Simulation summary

With r2SCAN, we obtain for ScCo4Sb2 (P42/mnm) a Bader volume averaged over Sc sites of 11.7 Å^3, a Bader volume averaged over Co sites of 12.7 Å^3 and a Bader volume averaged over Sb sites of 23.5 Å^3.